Computed values

monoclinic Al$_2$Si$_2$O$_7$ in C2/c by G0W0 from r2SCAN → calculated direct bandgap E$_g$,dir (G0W0 with SOC) 8.88 eV, calculated difference between the direct and fundamental band gaps (G0W0+SOC) 0.00 eV
tetragonal KCdAs(001) in P4/nmm by r2SCAN → γ$_{surf}$ 0.16 J/m^2